Simulation summary

At the r²SCAN level, Heusler Co2NbAl shows an E_form of -0.46 eV per atom.
According to r²SCAN, lanthanum sesquioxide (La2O3) [P63mc] has an E_form of -3.55 eV per atom. In experiments on La2O3 (hexagonal, P-3m1), the formation enthalpy is -428.7 kcal/mol (298.15 K).
At the r²SCAN level, dipotassium trimolybdate (K2Mo3O10) [Pnma] shows an E_form of -2.19 eV per atom.
According to r²SCAN, AcTaO4 [I41/a] has an E_form of -3.51 eV per atom.
According to r²SCAN+rVV10, Zn3Te2Se [Cc] has an E_form of -0.62 eV per atom.
At the r²SCAN level, Ta3Co10Ni2Ge [Fmmm] shows an E_form of -0.06 eV per atom.
At the r²SCAN level, SrCaIr4 [P-3m1] shows an E_form of -0.43 eV per atom.
At the r²SCANh level, Rb2HgH4 [Cmcm] shows an E_form of -0.17 eV per atom.
At the r²SCAN level, CaAgZnAs2 [P3m1] shows an E_form of -0.57 eV per atom.
At the r²SCAN level, delafossite PdCrO2 shows an E_form of -1.69 eV per atom.
At the r²SCAN level, Ti32CuC28 [R32] shows an E_form of -0.93 eV per atom.
According to r²SCAN, Ho2ScOsB8 [Pmc21] has an E_form of -0.71 eV per atom.
At the r²SCAN+rVV10 level, RaAc11Sb4Te8 [P-3m1] shows an E_form of -1.73 eV per atom.
At the r²SCAN+U+rVV10 level, CuAu2O4 [I41/a] shows an E_form of -0.39 eV per atom.
According to HSEsol, Cs2PdI2Cl4 [I4/mmm] has an E_form of -1.24 eV per atom.
At the r²SCAN level, Ti3Ga2N2 [P63/mmc] shows an E_form of -1.29 eV per atom.